Simulation summary

Formula, Symmetry, System, Method, Remark, Formation energy [eV]
Cd2TeSe, C222, "neutral Te vacancy, under -3.6% of biaxial strain in the (110) plane ({100} on the underlying cubic axes), 32-atom cell, from the pure elements", r²SCAN, doubtful: it includes the strain energy of another functional's geometry, 2.3
AgSe, F-43m, "neutral Ag-site vacancy, 32-atom cell, Ag-rich growth conditions", r²SCAN, doubtful: it includes the strain energy of another functional's geometry, 0.8
Ba2SnTiO6, Amm2, "neutral O-site vacancy (next to 1 Sn and 1 Ti), 30-atom simulation cell, with respect to the elemental phases", PBE, -, 3.8
calcite-type sodium nitrate, -, "neutral N-site vacancy, 40-atom simulation cell, with respect to the elemental phases", PET-OMat-S (machine-learned potential), -, 2.9
wolframite-type nickel tungstate, -, "neutral W-on-Ni antisite, 24-atom simulation cell, with respect to the elemental phases", LDA, not the ground state; doubtful: it includes the strain energy of another functional's geometry, -1.5
ordered Zr0.25Hf0.75O2, Pmmm, "neutral Zr-on-Hf antisite (site 3 of 3), 24-atom simulation cell, with respect to the elemental phases", PBEsol, doubtful, 0.4
Bi2Te2Se, -, "neutral Bi-on-Te antisite in a sheet, 35-atom simulation cell, with respect to the elemental phases", SevenNet-l3i5 (machine-learned potential), -, 0.8
yttrium hexaboride, Pm-3m, "neutral Y interstitial, 28-atom cell, Y-rich growth conditions", PET-OMAD-S (machine-learned potential), -, 3.1
MgMn3F8, Immm, "neutral F-site vacancy (site 3 of 3), 24-atom simulation cell, with respect to the elemental phases", PBE, doubtful, 5.8
LiCrSSe, R3m, "neutral S-on-Se antisite, 28-atom cell, from the pure elements", PBE, -, -0.3
MoReS2Te2, Imm2, "neutral S-site vacancy (next to 1 Mo and 2 Re), 24-atom simulation cell, with respect to the elemental phases", PET-MAD-S 1.6 (machine-learned potential), -, 3.5
ordered W0.75Mo0.25S2, Imm2, "neutral W-site vacancy (site 1 of 2), 24-atom simulation cell, with respect to the elemental phases", LAK, doubtful: it includes the strain energy of another functional's geometry, 6.6
nickel disilicide, I4/mcm, "neutral Si-site vacancy, (001) biaxial strain ε = +0.8%, 24-atom cell, Si-rich limit", r²SCAN, -, -0.1
ordered Hf0.75Ti0.25N, Pm-3m, "neutral Ti-site vacancy, 32-atom simulation cell, with respect to the elemental phases", SevenNet-l3i5 (machine-learned potential), -, 1.9
ordered TiGe0.25Si1.75, C2, "neutral Ge-on-Si antisite (site 4 of 5), 24-atom simulation cell, with respect to the elemental phases", r²SCAN, -, 0.3
wurtzite cadmium sulfide, -, "neutral Cd interstitial, 36-atom cell, S-rich growth conditions", PBEsol, -, 3.4
ordered WS1.75Te0.25, P3m1, "neutral W-site vacancy (site 3 of 4), 36-atom simulation cell, with respect to the elemental phases", r2SCAN+D3(BJ), -, 6.5
GeSSe, -, "neutral S-site vacancy in a sheet, 36-atom simulation cell, with respect to the elemental phases", LDA, -, 0.8
ordered CdS0.5Se0.5, P3m1, "neutral Cd-site vacancy (next to 3 S and 1 Se), 36-atom simulation cell, with respect to the elemental phases", PBE, doubtful: it includes the strain energy of another functional's geometry, 3.4
In5AlN6, P3m1, "neutral N-site vacancy (site 4 of 6), 36-atom simulation cell, with respect to the elemental phases", MACE-MPA-0 (machine-learned potential), -, 1.9
ordered Ge1.5Si1.5N4, P-6, "neutral Si-on-Ge antisite, 28-atom simulation cell, with respect to the elemental phases", PBEsol, -, -2.4
ordered Al0.75In0.25, R-3m, "neutral interstitial H atom, (111) biaxial strain ε = -1.5%, 36-atom cell, In-rich limit", MACE-MPA-0 (machine-learned potential), -, 0.4
zinc-blende gallium phosphide, -, "neutral Ga-site vacancy, 32-atom cell, Ga-rich growth conditions", LDA, -, 4.5
MgZn2O3, I-4m2, "neutral O-site vacancy (next to 2 Mg and 2 Zn), 30-atom simulation cell, with respect to the elemental phases", SevenNet-0 (machine-learned potential), -, 5.4
hafnium nitride, I4/mmm, "neutral interstitial O atom, (001) biaxial strain ε = +0.75%, 32-atom cell, N-rich limit", MACE-MPA-0 (machine-learned potential), -, -1.1
ordered MoS1.5Se0.5, P3m1, "neutral S-site vacancy (site 3 of 3), 24-atom simulation cell, with respect to the elemental phases", SevenNet-l3i5+D3(BJ) (machine-learned potential), -, 3.1
ordered Cd0.6Hg0.4S, R3m, "neutral Cd-site vacancy (site 3 of 3), 30-atom simulation cell, with respect to the elemental phases", MACE-MPA-0 (machine-learned potential), -, 3.1
nickel oxide, R-3m, "neutral interstitial F atom, 28-atom cell, Ni-rich growth conditions", PBEsol, -, 1.5
phosphorus, Cmce, "neutral lattice vacancy, 24-atom simulation cell, with respect to the elemental phases", LDA, doubtful: it includes the strain energy of another functional's geometry, 1.6
Zn4HfSiO8, I-4, "neutral Hf interstitial, 28-atom simulation cell, with respect to the elemental phases", PBE, doubtful: it includes the strain energy of another functional's geometry, 1.9
ZrTaC2, P4/mmm, "neutral C-site vacancy (next to 2 Ta and 4 Zr), in-plane strain: -1.6% biaxial, plane: (001), cell size: 32 atoms, μi = μi(pure element)", SevenNet-0 (machine-learned potential), -, 0.9
tungsten phosphide, I41md, "neutral W-site vacancy, 36-atom cell, W-rich growth conditions", optB88-vdW, doubtful: it includes the strain energy of another functional's geometry, -0.3